Simulation summary

Calculations on the (100) surface of IrCuAl4 in I422 (12.1 Å film) with PBE yield a vacuum work function of 4.24 eV.